First-principles data

| crystal | symmetry | system | method | remark | result | measured |
|---|---|---|---|---|---|---|
| ZrSi3O8 | Cmmm | - | GGA-PBEsol | - | V/N 9 A^3/atom | - |
| Hf3ZrO8 | I-42m | - | LAK | - | calculated largest energy gap near the Fermi level 5.189 eV; calculated E_LUMO − E_HOMO 5.189 eV | - |
| Sr2ZrTiO6 | I4/m | (100) surface, 11.2 Å film | r²SCAN | - | calculated minimum direct band gap 3.432 eV | - |
| LiCuPb | P63/mmc | (11-20) surface, film thickness 9.3 Å | r²SCAN | - | E_vac − EF 4.2 eV | - |
| Mg2ZnCd3O6 | Cm | - | SevenNet-l3i5 (machine-learned potential) | - | isotropic shear modulus μ (Hill approximation) 29.90 GPa; E_VRH 81.93 GPa; ω_max(Γ) of the simulation cell 533.8 cm⁻¹; ΔE_mix vs. Cm MgZn2O3 and Cm MgCd2O3 -4.056 meV atom⁻¹ | - |
| LaYSc2O6 | Cm | (010) surface, film thickness 3.5 Å | HSE06 | - | calculated energy gap 4.2 eV | - |
| CoNi3Ge2Si2 | Pm | - | PET-OMat-S (machine-learned potential) | - | V/N 13 A^3/atom | - |
| InGaAl2Sb4 | Cm | (010) surface, film thickness 8.8 Å | PBE+D3 | doubtful: it includes the strain energy of another functional's geometry | surface energy γ 0.6 J/m^2 | - |
| In5GaP6 | Pm | - | LDA | - | formation enthalpy -0.2 eV atom⁻¹ | - |
| Sn2Ge3Si3 | P3m1 | - | SevenNet-0 (machine-learned potential) | - | isotropic shear modulus μ (Hill approximation) 8.83 GPa; E_VRH 25.07 GPa; elastic stiffness constant C11 69.50 GPa; elastic stiffness constant C12 39.70 GPa; elastic stiffness constant C13 39.46 GPa; elastic stiffness constant C33 88.37 GPa | - |
| GeSb2Se4 | R3m | - | HSE06 | - | calculated energy gap 0.3 eV | - |
| LaY3Al4O12 | Im-3m | - | GGA-PBEsol | - | mass density 5.798 g/cm³; mean NN distance 1.999 Å; lattice constant a 7.393 Å; mean bond length at the La site for 12-fold coordination 2.640 Å; mean bond length at the Y site for 12-fold coordination 2.605 Å | - |
| brookite (TiO2) | - | (010) surface, film thickness 9.2 Å | Buckingham (force field) | - | surface energy γ 2.2 J/m^2 | TiO2 (brookite, Pbca): mean surface energy = 1 J/m² (calorimetry) |
| AgCuHgI4 | P222 | Ga substituting for Hg, 1 in 4 | GGA-PBE | doubtful | total magnetic moment per cell 0.500 μ_B; largest on-site spin moment 0.111 μ_B | - |
| Ge2SiN4 | R3m | - | GGA-PBE | - | lattice constant a 5.757 Å; lattice constant c 14.09 Å | - |
| SnGeSi | Imm2 | - | r²SCAN | - | mean density of states in a window of roughly ±0.2 eV centred on EF 0.049 states/eV per atom | - |